Simulation summary

Mg2Hg8S2Te7Se (space group Pm) by r2SCAN meta-GGA -> ρ_calc 6.875 g/cm³, average distance from each atom to its closest neighbor 2.714 angstrom, a-axis length 7.809 angstrom, cell parameter along the b axis 4.525 angstrom, lattice constant c 18.56 angstrom, ∠(a, c) of the conventional cell 97.90 degrees
rhombohedral InSe, Ir_{In} (site 2 of 2), 1/14 substitution by GGA-PBEsol -> computed HOMO-LUMO gap 0.183 eV
(100) AgAlCd2O4 surface (space group I-42m, #121), 12.6 Å thick by HSE12s (remark: doubtful: this k-mesh is coarse for a metal) -> electron affinity χ 6.02 eV
Al2MnPd (space group P4/mmm, #123), Mn_{Pd}^0, 32-atom supercell by vdW-DF-cx -> electronic DOS in a window of about ±0.4 eV centered on the Fermi energy 0.581 states/eV per atom, spin polarisation near the Fermi level -31.77 %, net spin magnetic moment per cell 19.9 μB, largest local magnetic moment (spin contribution) 2.599 μB
B2Co5P (space group Fmmm, #69), Pd_{Co} (4-fold site), 1/20 substitution by SevenNet-0 (machine-learned potential) -> energy of substitution 1.47 eV
Ga2PdY (space group Cmcm, #63), Y_{Pd}^0, vs. pure elements, 32 atoms/cell by HSE06 hybrid DFT (remark: doubtful: it includes the strain energy of another functional's geometry) -> defect formation energy 3.38 eV
(11-20) GeMoRu surface (space group P-6m2, #187), 6.3 Å thick by r2SCAN+D3(BJ)+SOC (remark: doubtful: it includes the strain energy of another functional's geometry) -> surface formation energy 2.70 J/m²
(11-20) Al2Ga3PSb4 surface (space group R3m, #160), 6.4 Å thick by AM05 -> electron affinity χ 4.57 eV
TaW2 (space group I4/mmm), Mo substituting for W, 1 in 18 by HSE06 hybrid DFT -> electronic DOS in a window of about ±0.4 eV centered on the Fermi energy 0.376 states/eV per atom
CaGePd2Si (space group P4/nmm, #129) by GGA-PBEsol -> electronic DOS in a window of about ±0.4 eV centered on the Fermi energy 0.476 states/eV per atom
Pd5ScTe (space group P4/mmm, #123), Se_{Te}, 1/4 substitution by HSE06 hybrid DFT -> electronic DOS in a window of about ±0.4 eV centered on the Fermi energy 0.260 states/eV per atom
scheelite-type LuO4V (space group I41/a, #88) by r2SCAN meta-GGA -> hole effective mass (harmonic mean over directions) 2.110 m0
Hf2ZrN4 (space group Cmcm) by WC -> computed electronic band gap 0.00 eV
HMgN (space group Ama2, #40) by PET-OMat-S+D3(BJ) (machine-learned potential) -> formation enthalpy -0.75 eV/atom
(010) Co3Mn2Ta surface (space group Cmmm, #65), 18.5 Å thick by r2SCAN meta-GGA -> surface formation energy 2.78 J/m²
B3Ru2 (space group P63/mmc, #194) by r2SCAN meta-GGA -> a-axis length 2.910 angstrom, lattice constant c 12.78 angstrom; vs lab value: a = 2.904, c = 12.812 Å (W2B5 type, arc-melted, X-ray powder diffraction)
(110) As2In3Sb surface (space group Cmc21, #36), 8.6 Å thick by DFT-LDA -> ionisation energy 5.15 eV
Ag5La4Pd2 (space group P-1, #2), Vac_{Ag}^0 (site 3 of 3), 33-atom supercell by r2SCAN+D3(BJ) -> electronic DOS in a window of about ±0.4 eV centered on the Fermi energy 0.669 states/eV per atom
LiCu2Ag2Zn4 (space group Immm) by DFT-LDA -> electronic DOS in a window of about ±0.4 eV centered on the Fermi energy 0.267 states/eV per atom
Pt5Rh7 (space group C2/m, #12), Au_{Pt} (next to 3 Pt and 9 Rh), doped with 20% gold by r2SCAN meta-GGA -> electronic DOS in a window of about ±0.4 eV centered on the Fermi energy 1.532 states/eV per atom
(100) FeNiPdPt surface (space group I-4m2, #119), 7.6 Å thick by GGA-PBEsol -> electronic DOS in a window of about ±0.2 eV centered on the Fermi energy 1.070 states/eV per atom, spin polarisation near the Fermi level -53.44 %, largest local magnetic moment (spin contribution) 3.239 μB
PtS2 (space group P63mc, #186), 2D sheet, 4-layer by HSE06+D3(BJ) (remark: doubtful) -> electron affinity χ 4.80 eV
Co3FeIr4 (space group I4/mmm, #139), Fe_{Ir}^0, 32-atom supercell by GGA-PBEsol -> electronic DOS in a window of about ±0.4 eV centered on the Fermi energy 1.322 states/eV per atom, spin polarisation near the Fermi level 1.57 %, largest local magnetic moment (spin contribution) 2.405 μB
(100) IrPt3 surface (space group P4/nmm, #129), 5.5 Å thick by GGA-PBEsol -> surface formation energy 2.12 J/m²
Ca2InIr2, (100)-cut slab, approximately 10 Å thick, indexed in the unit cell of the ordered structure by GGA-PBEsol -> computed electronic band gap 0.00 eV
(101) Ge2Ni2Sr surface (space group I4/mmm, #139), 7.6 Å thick by r2SCAN+rVV10 -> work function φ 4.34 eV
osbornite (NTi), Sc_{Ti}, doped with 3.7% scandium by r2SCAN meta-GGA -> a-axis length 4.249 angstrom, mean dopant–neighbour distance over the 6 closest atoms 2.167 angstrom, volume change per atom 0.638 %
CoPt2Ni3 (space group P3m1), (11-20) surface, 7.9 Å film by GGA-PBEsol -> average distance from each atom to its closest neighbor 2.434 angstrom, slab thickness between the outermost nuclei 6.695 angstrom, minimum atomic pair distance r_min 2.319 angstrom
Ag6Al (space group C2/m, #12) by r2SCAN+D3(BJ)-ATM -> atomic volume 16.7 Å³ per atom
(010) NiSn2 surface (space group Pnma, #62), 6.0 Å thick by r2SCAN+rVV10 (remark: doubtful) -> electronic DOS in a window of about ±0.2 eV centered on the Fermi energy 0.646 states/eV per atom
MgCd5Te6 (space group R3), neutral Te vacancy (site 1 of 4), 24-atom cell, from the pure elements by r2SCAN meta-GGA -> defect formation energy 3.04 eV
AgGaSe2 (space group P-4m2, #115) by HSEsol -> computed largest eigenvalue gap in the neighborhood of the Fermi level 0.793 eV, computed HOMO-LUMO gap 0.793 eV; vs lab value: AgGaSe2 (I-42d): band gap 1.83 eV (direct)